Simulation summary

A Ga atom (neighbours O at 1.84, 1.85, 1.88 and 1.94 Å; nearest metal Ga at 2.69 Å; 4.61 Å from the defect) at an O vacancy (charge +1; the missing O was bonded to 3 Ga; nearest metals Ga at 2.0 Å, Ga at 2.4 Å, Ga at 2.5 Å, Ga at 3.1 Å and Zn at 3.5 Å) in amorphous Ga-Zn oxide (Ga:Zn = 5:1) was studied in r²SCAN (remark: a learned potential made the glass; this form is never the stable one in HSE06), where its N$_{s}$↑ − N$_{s}$↓ in the atom's PAW sphere equals 0.004 electrons, its atomic p spin population (PAW sphere) equals 0.002 electrons and its d-projected spin population within the atomic PAW sphere equals 0.001 electrons. Within LAK on r²SCAN geometries, an O atom (neighbours Zn at 1.96 Å (which has 5 O), Zn at 2.01 Å (4 O), In at 2.11 Å (5 O), Ga at 2.18 Å (5 O); 3.49 Å from the defect) at an O vacancy holding one H (charge 0; as H on metal; the missing O was bonded to 2 In, 1 Ga and 1 Zn; nearest metals Ga at 2.1 Å, In at 2.2 Å, Zn at 2.3 Å, In at 2.3 Å and Zn at 3.3 Å) in amorphous form of InGaZnO$_{4}$ (remark: a learned potential made the glass; the structure isn't a minimum in HSE06; it may ionize in a larger cell; this form is never the stable one in HSE06) is found to have a N$_{s}$↑ − N$_{s}$↓ in the atom's PAW sphere of 0.009 electrons and an atomic p spin population (PAW sphere) of 0.064 electrons. Within r²SCAN, an O atom (neighbours Ga at 1.84 Å (which has 3 O), Ga at 1.90 Å (4 O), Ga at 1.92 Å (4 O); 2.83 Å from the defect) at an O vacancy (charge +1; the missing O was bonded to 3 Ga; nearest metals Ga at 1.8 Å, Ga at 1.9 Å, Ga at 2.1 Å, Zn at 2.7 Å and Ga at 3.6 Å) in amorphous phase of In-Ga-Zn-O with 1:2:1 cation stoichiometry (remark: a learned potential made the glass; this form is never the stable one in HSE06) is found to have a N$_{s}$↑ − N$_{s}$↓ in the atom's PAW sphere of 0.006 electrons and an atomic p spin population (PAW sphere) of 0.056 electrons. Within HSE06 on r²SCAN geometries, a Ga atom (neighbours O at 1.80, 1.84, 1.84 and 1.85 Å; nearest metal Zn at 2.79 Å; 3.42 Å from the defect) at an O vacancy holding one H (charge 0; as H on metal; the missing O was bonded to 1 Ga and 3 Zn; nearest metals Zn at 1.7 Å, Zn at 2.0 Å, Ga at 2.2 Å, Zn at 2.7 Å and Ga at 3.3 Å) in amorphous oxide of Ga and Zn in the atomic ratio 1:1 (remark: a learned potential made the glass; this form is never the stable one in HSE06) is found to have a N$_{s}$↑ − N$_{s}$↓ in the atom's PAW sphere of -0.002 electrons, an atomic p spin population (PAW sphere) of -0.003 electrons and a d-projected spin population within the atomic PAW sphere of 0.000 electrons. An O atom (neighbours Zn at 1.98 Å (which has 5 O), Zn at 2.03 Å (3 O), Ga at 2.05 Å (5 O), In at 2.09 Å (4 O); 2.38 Å from the defect) at an O vacancy holding one H (charge 0; as H on metal; the missing O was bonded to 1 In and 2 Zn; nearest metals In at 1.6 Å, Zn at 2.2 Å, Zn at 2.4 Å, Zn at 3.1 Å and Ga at 3.4 Å) in amorphous phase of In-Ga-Zn-O with 1:1:2 cation stoichiometry was studied in LAK on r²SCAN geometries (remark: a learned potential made the glass; it may ionize in a larger cell; this form is never the stable one in HSE06), where its N$_{s}$↑ − N$_{s}$↓ in the atom's PAW sphere equals 0.005 electrons and its atomic p spin population (PAW sphere) equals 0.081 electrons. A Ga atom (neighbours O at 1.81, 1.82, 1.85 and 1.89 Å; nearest metal Ga at 2.99 Å; 2.25 Å from the defect) at interstitial H (charge 0; as H on metal; nearest metals In at 2.0 Å, In at 2.2 Å, Ga at 2.3 Å, In at 2.5 Å and In at 3.3 Å) in amorphous phase of In-Ga-Zn-O with 4:2:3 cation stoichiometry was studied in HSE06 on r²SCAN geometries (remark: a learned potential made the glass; this form is never the stable one in HSE06), where its N$_{s}$↑ − N$_{s}$↓ in the atom's PAW sphere equals -0.002 electrons, its atomic p spin population (PAW sphere) equals -0.005 electrons and its d-projected spin population within the atomic PAW sphere equals -0.001 electrons. An H atom (no metal; nearest O at 2.38 and 2.60 Å) with the most spin in its sphere at interstitial H (charge 0; as unbonded H; nearest metals Ga at 2.6 Å, Ga at 2.9 Å, Ga at 2.9 Å, Ga at 2.9 Å and Ga at 3.0 Å) in amorphous form of Ga$_{2}$O$_{3}$ was studied in HSE06 on r²SCAN geometries (remark: a learned potential made the glass; the structure isn't a minimum in HSE06; this form is never the stable one in HSE06), where its N$_{s}$↑ − N$_{s}$↓ in the atom's PAW sphere equals 0.369 electrons. Within r²SCAN, a Ga atom (neighbours O at 1.86, 1.87 and 1.93 Å; nearest metal Zn at 3.03 Å; 1.75 Å from the defect) with the most spin in its sphere at an O vacancy (charge +1; the missing O was bonded to 2 Ga and 1 Zn; nearest metals Ga at 1.7 Å, Zn at 2.6 Å, Zn at 3.1 Å, Ga at 3.2 Å and Zn at 3.5 Å) in amorphous phase of In-Ga-Zn-O with 1:3:6 cation stoichiometry (remark: a learned potential made the glass; this form is never the stable one in HSE06) is found to have a N$_{s}$↑ − N$_{s}$↓ in the atom's PAW sphere of 0.168 electrons, an atomic p spin population (PAW sphere) of 0.126 electrons and a d-projected spin population within the atomic PAW sphere of -0.001 electrons. Within LAK on r²SCAN geometries, a Zn atom (neighbours O at 1.89, 2.00, 2.01 and 2.02 Å; nearest metal Zn at 2.82 Å; 2.85 Å from the defect) at interstitial H (charge 0; as H on metal; nearest metals Zn at 1.7 Å, Zn at 1.7 Å, Zn at 2.5 Å, Zn at 2.9 Å and Zn at 3.0 Å) in amorphous In-Zn oxide (In:Zn = 1:5) (remark: a learned potential made the glass; the structure isn't a minimum in HSE06; this form is never the stable one in HSE06) is found to have a N$_{s}$↑ − N$_{s}$↓ in the atom's PAW sphere of -0.002 electrons, an atomic p spin population (PAW sphere) of -0.002 electrons and a d-projected spin population within the atomic PAW sphere of 0.003 electrons. Within r²SCAN, an In atom (neighbours O at 2.10, 2.18, 2.18, 2.22, 2.25 and 2.34 Å; nearest metal Zn at 2.98 Å; 3.66 Å from the defect) at interstitial H (charge 0; as H on metal; nearest metals Zn at 1.7 Å, In at 1.9 Å, In at 3.4 Å, In at 3.5 Å and Zn at 3.6 Å) in amorphous phase of In-Ga-Zn-O with 3:1:1 cation stoichiometry (remark: a learned potential made the glass; the structure isn't a minimum in HSE06; this form is never the stable one in HSE06) is found to have a N$_{s}$↑ − N$_{s}$↓ in the atom's PAW sphere of -0.002 electrons, an atomic p spin population (PAW sphere) of -0.002 electrons and a d-projected spin population within the atomic PAW sphere of 0.001 electrons. Within HSE06 on r²SCAN geometries, an O atom (neighbours Zn at 1.94 Å (which has 4 O), Ga at 2.00 Å (5 O), In at 2.24 Å (5 O), In at 2.26 Å (5 O); 2.63 Å from the defect) at interstitial H (charge 0; as H on metal; nearest metals Zn at 1.7 Å, Zn at 1.8 Å, In at 2.9 Å, In at 3.3 Å and In at 3.5 Å) in amorphous phase of In-Ga-Zn-O with 2:1:2 cation stoichiometry (remark: a learned potential made the glass; the structure isn't a minimum in HSE06; this form is never the stable one in HSE06) is found to have a N$_{s}$↑ − N$_{s}$↓ in the atom's PAW sphere of 0.003 electrons and an atomic p spin population (PAW sphere) of 0.078 electrons. Within HSE06 on r²SCAN geometries, a Zn atom (neighbours O at 1.88, 1.97 and 2.04 Å; nearest metal Zn at 2.82 Å; 2.09 Å from the defect) at an O vacancy (charge +1; the missing O was bonded to 1 In, 1 Ga and 2 Zn; nearest metals Zn at 2.1 Å, Zn at 2.1 Å, In at 2.5 Å, Ga at 2.9 Å and Ga at 3.2 Å) in amorphous phase of In-Ga-Zn-O with 3:1:2 cation stoichiometry (remark: a learned potential made the glass; it may ionize in a larger cell; this form is never the stable one in HSE06) is found to have a N$_{s}$↑ − N$_{s}$↓ in the atom's PAW sphere of 0.041 electrons, an atomic p spin population (PAW sphere) of 0.035 electrons and a d-projected spin population within the atomic PAW sphere of 0.006 electrons. Within LAK on r²SCAN geometries, an O atom (neighbours Ga at 1.83 Å (which has 3 O), Zn at 2.10 Å (4 O), Ga at 2.11 Å (5 O), Zn at 2.11 Å (4 O); 3.21 Å from the defect) at an O vacancy (charge +1; the missing O was bonded to 3 Ga; nearest metals Ga at 1.5 Å, Ga at 2.0 Å, Ga at 2.9 Å, Zn at 3.4 Å and Ga at 3.5 Å) in amorphous oxide of Ga and Zn in the atomic ratio 2:1 (remark: a learned potential made the glass; this form is never the stable one in HSE06) is found to have a N$_{s}$↑ − N$_{s}$↓ in the atom's PAW sphere of 0.005 electrons and an atomic p spin population (PAW sphere) of 0.098 electrons. An In atom (neighbours O at 2.03, 2.06, 2.14 and 2.17 Å; nearest metal In at 3.16 Å; 2.7 Å from the defect) at an O vacancy (charge +1; the missing O was bonded to 2 In, 1 Ga and 1 Zn; nearest metals Ga at 2.0 Å, Zn at 2.5 Å, In at 2.7 Å, In at 3.1 Å and In at 3.6 Å) in amorphous phase of In-Ga-Zn-O with 3:2:1 cation stoichiometry was studied in r²SCAN (remark: a learned potential made the glass; it may ionize in a larger cell; this form is never the stable one in HSE06), where its N$_{s}$↑ − N$_{s}$↓ in the atom's PAW sphere equals 0.005 electrons, its atomic p spin population (PAW sphere) equals 0.003 electrons and its d-projected spin population within the atomic PAW sphere equals 0.003 electrons. Within r²SCAN, an In atom (neighbours O at 2.10, 2.15, 2.15, 2.16 and 2.22 Å; nearest metal Zn at 2.99 Å; 4.89 Å from the defect) at an O vacancy (charge +1; the missing O was bonded to 1 In and 3 Zn; nearest metals Zn at 2.0 Å, Zn at 2.2 Å, In at 2.4 Å, Zn at 2.8 Å and Zn at 3.4 Å) in amorphous oxide of In and Zn in the atomic ratio 1:3 (remark: a learned potential made the glass; it may ionize in a larger cell; this form is never the stable one in HSE06) is found to have a N$_{s}$↑ − N$_{s}$↓ in the atom's PAW sphere of 0.002 electrons, an atomic p spin population (PAW sphere) of 0.000 electrons and a d-projected spin population within the atomic PAW sphere of 0.000 electrons. A Ga atom (neighbours O at 1.83, 1.84 and 1.90 Å; nearest metal Zn at 2.72 Å; 1.83 Å from the defect) with the most spin in its sphere at an O vacancy (charge +1; the missing O was bonded to 1 Ga and 3 Zn; nearest metals Ga at 1.8 Å, Zn at 2.3 Å, Zn at 2.3 Å, Zn at 2.4 Å and Zn at 3.5 Å) in amorphous oxide of Ga and Zn in the atomic ratio 1:5 was studied in LAK on r²SCAN geometries (remark: a learned potential made the glass; this form is never the stable one in HSE06), where its N$_{s}$↑ − N$_{s}$↓ in the atom's PAW sphere equals 0.090 electrons, its atomic p spin population (PAW sphere) equals 0.099 electrons and its d-projected spin population within the atomic PAW sphere equals 0.006 electrons. Within LAK on r²SCAN geometries, an O atom (neighbours Ga at 1.90 Å (which has 3 O), In at 2.10 Å (4 O), In at 2.20 Å (6 O), Zn at 2.24 Å (4 O); 2.75 Å from the defect) at an O vacancy (charge +1; the missing O was bonded to 1 In, 1 Ga and 1 Zn; nearest metals Ga at 1.7 Å, In at 2.1 Å, Zn at 2.4 Å, In at 3.5 Å and In at 3.5 Å) in amorphous In-Ga-Zn oxide (In:Ga:Zn = 1:1:4) (remark: a learned potential made the glass; it may ionize in a larger cell; this form is never the stable one in HSE06) is found to have a N$_{s}$↑ − N$_{s}$↓ in the atom's PAW sphere of 0.006 electrons and an atomic p spin population (PAW sphere) of 0.043 electrons. An In atom (neighbours O at 2.09, 2.09, 2.12, 2.21 and 2.30 Å; nearest metal Ga at 3.11 Å; 4.92 Å from the defect) at an O vacancy (charge +1; the missing O was bonded to 3 Ga and 1 Zn; nearest metals Ga at 1.7 Å, Ga at 2.0 Å, Ga at 2.4 Å, Zn at 2.6 Å and Ga at 3.6 Å) in amorphous phase of In-Ga-Zn-O with 1:4:1 cation stoichiometry was studied in r²SCAN (remark: a learned potential made the glass; this form is never the stable one in HSE06), where its N$_{s}$↑ − N$_{s}$↓ in the atom's PAW sphere equals 0.005 electrons, its atomic p spin population (PAW sphere) equals 0.002 electrons and its d-projected spin population within the atomic PAW sphere equals 0.000 electrons. Within LAK on r²SCAN geometries, an O atom (neighbours Zn at 1.88 Å (which has 4 O), Zn at 1.90 Å (4 O), In at 2.04 Å (3 O); 3.71 Å from the defect) at an O vacancy (charge +1; the missing O was bonded to 1 In and 2 Zn; nearest metals In at 1.7 Å, Zn at 2.1 Å, Zn at 2.7 Å, In at 3.6 Å and In at 3.6 Å) in amorphous oxide of In and Zn in the atomic ratio 5:1 (remark: a learned potential made the glass; this form is never the stable one in HSE06) is found to have a N$_{s}$↑ − N$_{s}$↓ in the atom's PAW sphere of 0.003 electrons and an atomic p spin population (PAW sphere) of 0.057 electrons. A Zn atom (neighbours O at 1.94, 1.98, 2.00 and 2.05 Å; H at 1.77 Å; nearest metal Zn at 2.71 Å; 1.77 Å from the defect) at interstitial H (charge 0; as H on metal; nearest metals Zn at 1.8 Å, Zn at 1.8 Å, Zn at 1.9 Å, Zn at 2.8 Å and In at 3.2 Å) in amorphous oxide of In and Zn in the atomic ratio 1:2 was studied in LAK on r²SCAN geometries (remark: a learned potential made the glass; this form is never the stable one in HSE06), where its N$_{s}$↑ − N$_{s}$↓ in the atom's PAW sphere equals -0.007 electrons, its atomic p spin population (PAW sphere) equals -0.004 electrons and its d-projected spin population within the atomic PAW sphere equals 0.071 electrons. Within LAK on r²SCAN geometries, an In atom (neighbours O at 2.05, 2.05, 2.12, 2.19 and 2.20 Å; nearest metal Ga at 3.13 Å; 2.35 Å from the defect) at an O vacancy (charge +1; the missing O was bonded to 1 In and 2 Ga; nearest metals Ga at 1.8 Å, Ga at 1.9 Å, In at 2.3 Å, In at 3.5 Å and Ga at 3.6 Å) in amorphous oxide of In and Ga in the atomic ratio 1:1 (remark: a learned potential made the glass; this form is never the stable one in HSE06) is found to have a N$_{s}$↑ − N$_{s}$↓ in the atom's PAW sphere of -0.002 electrons, an atomic p spin population (PAW sphere) of -0.001 electrons and a d-projected spin population within the atomic PAW sphere of 0.003 electrons. Within LAK on r²SCAN geometries, a Ga atom (neighbours O at 1.82, 1.94 and 1.98 Å; nearest metal Ga at 2.89 Å; 1.78 Å from the defect) with the most spin in its sphere at an O vacancy (charge +1; the missing O was bonded to 3 Ga; nearest metals Ga at 1.8 Å, Ga at 2.3 Å, Ga at 2.7 Å, Ga at 2.9 Å and Ga at 3.0 Å) in amorphous oxide of In and Ga in the atomic ratio 1:2 (remark: a learned potential made the glass; it may ionize in a larger cell; this form is never the stable one in HSE06) is found to have a N$_{s}$↑ − N$_{s}$↓ in the atom's PAW sphere of 0.169 electrons, an atomic p spin population (PAW sphere) of 0.111 electrons and a d-projected spin population within the atomic PAW sphere of 0.000 electrons. Within HSE06 on r²SCAN geometries, an In atom (neighbours O at 2.07, 2.09, 2.16 and 2.51 Å; nearest metal Ga at 2.96 Å; 2.2 Å from the defect) at an O vacancy holding one H (charge 0; as H on metal; the missing O was bonded to 2 In, 1 Ga and 1 Zn; nearest metals Zn at 2.1 Å, In at 2.2 Å, In at 2.2 Å, Ga at 2.2 Å and Zn at 3.4 Å) in amorphous phase of In-Ga-Zn-O with 2:1:3 cation stoichiometry (remark: a learned potential made the glass; this form is never the stable one in HSE06) is found to have a N$_{s}$↑ − N$_{s}$↓ in the atom's PAW sphere of 0.053 electrons, an atomic p spin population (PAW sphere) of 0.066 electrons and a d-projected spin population within the atomic PAW sphere of 0.011 electrons. Within LAK on r²SCAN geometries, an In atom (neighbours O at 2.03, 2.07, 2.09, 2.21 and 2.28 Å; nearest metal Zn at 2.93 Å; 2.31 Å from the defect) at an O vacancy (charge +1; the missing O was bonded to 1 In and 2 Ga; nearest metals Ga at 1.8 Å, Ga at 2.0 Å, In at 2.3 Å, Ga at 3.4 Å and Zn at 3.6 Å) in amorphous phase of In-Ga-Zn-O with 2:3:1 cation stoichiometry (remark: a learned potential made the glass; this form is never the stable one in HSE06) is found to have a N$_{s}$↑ − N$_{s}$↓ in the atom's PAW sphere of 0.003 electrons, an atomic p spin population (PAW sphere) of 0.000 electrons and a d-projected spin population within the atomic PAW sphere of 0.003 electrons.